Simulation summary

crystal, space group, system, method, remark, workfunction [eV]
AlCuHfIr, F4̄3m, "(110) surface, t_film = 4.4 Å", r2SCAN meta-GGA, -, 4.04
Ir₅TaW₄, P4/mmm, "(110) surface, t_film = 3.9 Å", r2SCAN meta-GGA, -, 4.59
MgPt2Ni, I4/mmm, "(100) surface, 3.9 Å film", HSE06 hybrid DFT, doubtful, 4.18
Cu₂Sr₂Zn, Immm, "(100) surface, t_film = 8.5 Å", rMS-RPBEl, -, 2.37